Simulation summary

At the a learned potential, on a structure that the potential relaxed and DFT didn't level, MnFe2C [Pnma] shows a volume by a learned potential, on a structure that it relaxed and DFT didn't of 9.49 Å³ per atom, a formation energy by a learned potential, on a structure that it relaxed and DFT didn't of 0.079 eV per atom and an energy above rivals by a learned potential, on a structure that it relaxed and DFT didn't of 99 meV per atom.

According to r²SCAN+U, VHfAg₂O₅ [#147] has a volume of 16.1 Å³/atom.

At the r²SCAN+rVV10 level, SnTi₆Pb₅O₁₈ [#25] shows a density of 7.48 g/cm³, an energy above competing phases of 17 meV/atom and a cohesive energy of 5.92 eV/atom.

According to r²SCAN, CuSi₂ [#51] has an energy of formation of 0.01 eV/atom.

At the r²SCAN level, ZnAu₆Mn [#11] shows a largest atomic moment of 4.30 μB, a magnetisation of 0.38 T, a size of the spin polarisation at Fermi level of 0.00 % and a lead of parallel spins over the best other order of 5 meV per magnetic atom.

According to r²SCAN+U, NiZnSrO₃ [#123] (remark: the magnetic order is undecided) has a net moment of 0.00 μB/atom.

At the r²SCAN level, ReB₂ [#194] shows a volume of 9.1 Å³/atom.

According to HSE06, ReBaO₃ [#12] has an energy of formation of -2.17 eV/atom.

At the HSE06 level, Nb₅Ru₃Cd₈O₂₈ [#5] shows a computed band gap of 1.95 eV.

At the r²SCAN level, IrTaO4 [I41md] shows a net moment of 0.00 μB/atom.

At the r²SCAN level, IrYLaO₅ [#4] shows a volume of 12.4 Å³/atom.

At the r²SCAN+U level, MoMn₂O₆ [#13] shows a largest atomic moment of 4.12 μB, a magnetisation of 0.00 T and a lead of parallel spins over the best other order of -2 meV per magnetic atom.

According to r²SCAN+U, Zr₂FeMnO₅N [#157] has a shear modulus of 70 GPa and a Young's modulus of 187 GPa.

According to r²SCAN, an IrMn₃Si(100) slab [#198] has a surface energy of 1.79 J/m2.

According to PBEsol, NiTi₂B₃ [#63] (compare: mixture) has a volume in PBEsol of 9.30 Å³ per atom and a formation energy in PBEsol of -0.938 eV per atom.

According to r²SCAN, VSrO₃F [#11] has a computed least direct gap of 3.34 eV.